Computed values

When a neutral N vacancy (V_N) (site 4 of 4) in TiZr₇N₈ (P4/mmm) (32-atom cell) is calculated with r²SCAN+SOC, the density of states within about 0.4 eV of the Fermi level is 0.372 states/eV per atom.

When a neutral Mo vacancy in Ta2MoN3 (P-62m) (36-atom cell) is calculated with r2SCAN, the density of states within about 0.4 eV of the Fermi level is 0.270 states/eV per atom.